First-principles data

1. TaRh2Al (No. 123): MGGAC density of states within about 0.2 eV of the Fermi level 0.480 states/eV per atom, mean Fermi velocity 6.246 10⁵ m/s
2. BaAgAuSe2 (No. 67): PET-OMAD-S (machine-learned potential) (remark: without LO-TO splitting) top optical phonon 229 cm-1
3. Y4SbS3 (No. 65): rSCAN density of states within about 0.2 eV of the Fermi level 0.369 states/eV per atom
4. Ag2HgSiSeTe3 (Cm): r²SCAN energy of formation -0.18 eV/atom
5. TiTaCo2Si2 (No. 38): GGA-PBEsol volume 12.8 Å³/atom
6. Zn5S2SeTe2 (No. 160), +0.5% uniaxial strain along [1-100]: r²SCAN volume 23.7 Å³/atom
7. CaMg3La2 (No. 123): MACE-MPA-0 (machine-learned potential) elastic constant C44 29.16 GPa, Poisson's ratio (Hill average) 0.252
8. Be2CdZn2Se5 (R3m): SOGGA11 hole mass (harmonic mean over directions) 0.471 m_e
9. CsKLi2ZrS4 (No. 3): DD-RSH-CAM calculated smallest direct gap 5.263 eV
10. Ga6Si5 (No. 167): r²SCAN volume 18.9 Å³/atom
11. HfPb2GeO8 (Cmm2): r²SCAN lowest optical phonon at the zone centre (negative if imaginary) 70.24 cm⁻¹
12. Ta7Mo (No. 65): r²SCAN longest distance from Mo to its first shell of neighbours 2.791 Å
13. Pd2P (No. 225), on the lattice of Cu2P: LDA (VWN) density of states within about 0.2 eV of the Fermi level 0.607 states/eV per atom, mean Fermi velocity 6.220 10⁵ m/s
14. MgGeSe2 (No. 186): MVS calculated band gap 1.63 eV
15. La3AuCu2 (P4/mmm): HSE calculated band gap 0.00 eV
16. Ba2FeInO6 (No. 225): GGA-PBEsol (remark: not the ground state) energy of formation -2.03 eV/atom
17. HfZrCo2Zn (No. 44), +2.25% uniaxial strain along [010]: HSE calculated band gap 0.00 eV
18. PbHgSSe (No. 156): r²SCAN (remark: doubtful) mean electron mass 0.26 m_e
19. Mg4SSe2Te (No. 115), -1.6% uniaxial strain along [110]: EV93 mean electronic relative permittivity 4.382, long-wavelength refractive index (mean over directions) 2.093
20. LiLaO2 (No. 166): GGA-PBEsol lowest optical phonon at the zone centre (negative if imaginary) 162.3 cm⁻¹, mean electronic relative permittivity 3.604, long-wavelength refractive index (mean over directions) 1.899, birefringence (extraordinary less ordinary index) -0.280
21. AgC2N3 (No. 62): r²SCAN+rVV10+SOC calculated band gap 3.74 eV
22. Ru3ZnGe2 (P4/mmm): HSE calculated band gap 0.00 eV
23. ScTaO4 (No. 65): GGA-PBEsol (remark: doubtful) mean electron mass 0.86 m_e
24. Cd3Mg2SeTe4 (I-4m2), at 1 GPa: r²SCAN static permittivity 9.0
25. BeZn3S4 (No. 160): r²SCAN+D3(BJ) mean electronic relative permittivity 5.297, long-wavelength refractive index (mean over directions) 2.302, birefringence (extraordinary less ordinary index) 0.016
26. KRuF6 (R-3): GGA-PBEsol lowest optical phonon at the zone centre (negative if imaginary) 32.68 cm⁻¹
27. HfTe2 (No. 186): HSE06+D3(BJ) density of states within about 0.2 eV of the Fermi level 0.194 states/eV per atom
28. Si2CN4 (Aea2): HSE calculated band gap 5.79 eV
29. KAuS2 (No. 127): r²SCAN density 5.015 g/cm³, mean distance to the nearest neighbour 2.616 Å, lattice constant a 7.518 Å, lattice constant c 3.517 Å, mean distance from S to its 2 nearest neighbours 2.367 Å
30. TiAu2Sn (No. 123): PBEsol+DMFT largest lasting moment of a d shell in the paramagnet 0.341 μB, largest instantaneous moment of a d shell 1.714 μB, mass enhancement of the quasiparticles 1.271
31. BaLa2Fe (No. 160): GGA-PBEsol energy of formation 0.16 eV/atom
32. Li2SiO3 (No. 9): r²SCAN (remark: without LO-TO splitting) top optical phonon 1029 cm-1